Calculated properties

beta-silver aluminate(100), 13.4 Å thick by HSE06 => E_vac − E_CBM 4.16 eV
GaAl2N2As (space group P1), neutral As vacancy (site 1 of 2), 24-atom cell by r2SCAN => mean outward displacement of first-shell atoms from the defect site -0.312 Å, max. displacement of host atoms 0.559 Å
MoW₃V₃(100) (space group P-1, no. 2), 9.2 Å thick by HSE06 => computed band gap 0.00 eV
NbTiSe (space group P4/nmm, no. 129) by LDA => formation energy -0.81 eV per atom
AlWO₄ (space group Cmmm, no. 65), Re replacing W (Re_W), 1-in-4 replacement by AM05 (remark: doubtful: the cells may differ in a second way, such as a distortion that only some of them made, so their differences needn't come from the stated change) => average DOS within approximately ±0.4 eV of the Fermi level 0.125 states/eV per atom, spin polarization near EF 17.21 %, maximum local spin moment 0.588 μB
CaTiNbIr2 (space group I-4m2), neutral Ca vacancy, 25-atom cell by HSE06 => average DOS within approximately ±0.4 eV of the Fermi level 0.546 states/eV per atom
GaPd₂Y(100) (space group Pnma, no. 62), 3.6 Å thick by PBEsol (remark: doubtful) => average DOS within approximately ±0.2 eV of the Fermi level 0.533 states/eV per atom
TiHf₃S₂Se₆ (space group C2/m, no. 12), sheet, 2-layer by HSE06+D3 => energy of cleavage 0.25 J m-2
CuY₃O (space group Cmcm, no. 63), neutral O vacancy (V_O), 30-atom host supercell, chemical potentials taken from the elemental phases by BEEF-vdW (remark: doubtful: it includes the strain energy of another functional's geometry) => ΔEf 6.18 eV
Bi₂RuSc₃Y₃ (space group P31m, no. 157), Pb replacing Bi (Pb_Bi), 1-in-6 replacement by r2SCAN => ΔE_sub 0.44 eV
Zn₅HgTe₆ (space group P-4m2, no. 115), neutral Zn interstitial (Znᵢ), 24-atom host supercell, chemical potentials taken from the elemental phases by r2SCAN => ΔEf 1.44 eV
ScTi2NbC4 (space group Imma) by HSE12s+SOC => average DOS within approximately ±0.4 eV of the Fermi level 0.120 states/eV per atom
YSc2AlO6 (space group R3), In substituting for Al, 1 in 4 by PET-OMat-S (machine-learned potential) => ΔE_sub 3.45 eV
ZnCd₄SeTe₄(100) (space group I-4m2, no. 119), 4.5 Å thick by r²SCAN+SOC (remark: doubtful: it includes the strain energy of another functional's geometry) => surface energy per unit area 0.24 J m-2
AlZr₄C₂Sb(11-20) (space group P-6m2, no. 187), 6.7 Å thick by HSE06 => average DOS within approximately ±0.2 eV of the Fermi level 0.489 states/eV per atom
CsSc3Cu2Te6 (space group C2/m), neutral Cu vacancy, 36-atom cell, from the pure elements by r²SCAN+rVV10 (remark: doubtful: it includes the strain energy of another functional's geometry) => ΔEf 0.37 eV
Sn₃TaSSe₇ (space group Pm, no. 6) by rVV10 => compression modulus 33 GPa
Cd₆SSe₄Te (space group Cm, no. 8), neutral S-on-Se antisite defect (S_Se) (site 1 of 4), 36-atom host supercell, chemical potentials taken from the elemental phases by PBEsol+D3(BJ) (remark: doubtful: it includes the strain energy of another functional's geometry) => ΔEf -0.27 eV
Cs2AuBr7 (space group I4/mmm), (100) surface, 4.0 Å film by HSE06 => surface energy per unit area 0.07 J m-2
HgZn7S8 (space group Cm), neutral Cu interstitial, 32-atom cell, from the pure elements by r2SCAN => ΔEf 2.27 eV
Zn₂Pd₂Zr(100) (space group P4/mbm, no. 127), 11.0 Å thick by r2SCAN => computed band gap 0.00 eV
CoSrAsO₆ (space group P312, no. 149) by PBEsol => formation energy -1.61 eV per atom
Cu₃SbS₄ (space group Pmn2₁, no. 31), Ga replacing Cu (Ga_Cu) (site 2 of 2), 1-in-12 replacement by HSE06 (remark: doubtful: the average over energy may be far from the value at the Fermi level itself, and can even change the other way) => average DOS within approximately ±0.4 eV of the Fermi level 0.019 states/eV per atom
AlGa₃BAs₅(100) (space group Imm2, no. 44), 7.7 Å thick by sX-LDA => computed direct band gap 1.115 eV